First-principles data

In the lab, unstrained MnSi (cubic B20, P213) shows an ordered moment of 0.4 μB (for Mn, helimagnetic ordered state).
Task: estimate the DFT-PBE result for B20 manganese monosilicide (space group P213, #198) (biaxial ε∥ = +1%, (111) plane).
Answer: density of states within about 0.2 eV of the Fermi level 0.627 states/eV per atom, spin polarisation near the Fermi level -52.34 %, largest spin moment on one atom 1.020 μB, energy relative to the unstrained cell 3.075 meV/atom and mean in-plane stress, positive in tension 4.272 GPa

Q: What does DFT-r2SCAN give for nitratine (NaNO3) (space group R-3c) (-0.5% uniaxial strain along [11-20])?
A: The mean transverse strain is 0.192 %.

Q: What does SCAN give for orthorhombic BiSbN2Cl2 (space group Cmmm, #65)?
A: The calculated band gap is 0.00 eV.

Q: What does DFT-HSE06 give for orthorhombic potassium scandium hafnium oxide (KScHf2O6) (space group Amm2, #38)?
A: The calculated band gap is 5.22 eV.